Computed values

Bi2O2(SO4) (C2/c) was studied in r2SCAN, where its density equals 7.69 g/cm³, its energy above competing phases equals -46 meV/atom and its cohesive energy equals 4.18 eV/atom.

Within r2SCAN, Y3ScO (Pm-3m) is found to have a density of 4.64 g/cm³, an energy above competing phases of 97 meV/atom, a cohesive energy of 5.04 eV/atom and a states at Fermi level of 0.87 per eV per atom.

Ca7LaF16 (Fm-3m) was studied in PBE0, where its density equals 3.54 g/cm³ and its energy above competing phases equals 69 meV/atom.

Within r2SCAN+rVV10, SbTeSe4 (P-1) is found to have a density of 4.83 g/cm³, an energy above competing phases of 89 meV/atom and a cohesive energy of 2.72 eV/atom.

Within r2SCAN, ZnBeGe2N4 (I-4) is found to have a density of 5.56 g/cm³, an energy above competing phases of 37 meV/atom and a cohesive energy of 4.51 eV/atom.

Within r2SCAN+rVV10, ScInSe3 (R3m) is found to have a density of 4.98 g/cm³, an energy above competing phases of 23 meV/atom and a cohesive energy of 4.30 eV/atom.

When MnO (Fm-3m) is measured, the density is 5.44 g/cm³ (given as specific gravity). Within r2SCAN+U, wurtzite manganese monoxide (P63mc) is found to have a density of 4.43 g/cm³ and an energy above competing phases of -57 meV/atom.

Within r2SCAN+rVV10, Hg8Cd15MoSe16S8 (P1) is found to have a density of 6.21 g/cm³, an energy above competing phases of 104 meV/atom, a cohesive energy of 2.58 eV/atom and a states at Fermi level of 0.06 per eV per atom.

Within r2SCAN, Zr2GaC (P63/mmc) is found to have a density of 6.45 g/cm³, an energy above competing phases of 38 meV/atom, a cohesive energy of 6.29 eV/atom and a states at Fermi level of 0.30 per eV per atom.

In experiments on La2Si2O7 (P21/c), the density is 4.85 g/cm³ (monoclinic). G-lanthanum disilicate was studied in r2SCAN, where its density equals 4.69 g/cm³, its energy above competing phases equals 5 meV/atom and its cohesive energy equals 6.86 eV/atom.

La4Ga2O9 cuspidine was studied in r2SCAN+rVV10, where its density equals 5.74 g/cm³, its energy above competing phases equals 17 meV/atom and its cohesive energy equals 6.50 eV/atom.

In the lab, Nb3Sb (Pm-3n) shows a density of 8.83 g/cm³ (β-W). A15 Nb3Sb was studied in r2SCAN, where its density equals 9.02 g/cm³, its energy above competing phases equals -140 meV/atom, its cohesive energy equals 5.80 eV/atom and its states at Fermi level equals 0.33 per eV per atom.